Formula  Symmetry  Theory  Result
RbBiS2  R-3m  r²SCAN shifted to the HSE06 gap + spin-orbit coupling  computed absorption threshold measured from the band-gap energy 0.45 eV; optical absorption edge at 10 μm⁻¹ (direct transitions only) 2.26 eV; direct absorption coefficient at 589 nm 3.2 per μm; ideal PCE at 0.5 μm absorber thickness (direct transitions only) 17.2 %
orthorhombic In₃PdNb₁₂  Pmmm  r²SCAN  Bader partial charge averaged over Nb sites 0.33 e; Bader partial charge averaged over Pd sites -1.49 e; Bader partial charge averaged over In sites -0.80 e